Computed values

reaction Cu(hfac)(cod)* → Cu(hfac)* + cod* on Al-terminated θ-CuAl2(001) precovered with 21.9 Cu per nm², 1.83 nm² cell, cod: 1,5-cyclooctadiene, hfac: hexafluoroacetylacetonate by harmonic transition-state theory on RPBE//rev-vdW-DF2 (remark: the barrier may be far too high, as the path may not begin at the reactant's lowest pose; counts from the reactant's rearranged layer; the top may be too high, as its layer is in a higher form than the reactant's; the layer is metastable; only an estimate, as no saddle converged; may be too fast, as any rise to the separated fragments isn't counted) → log10 of the probability of reaction per surface impingement from the gas at 300 °C -11.1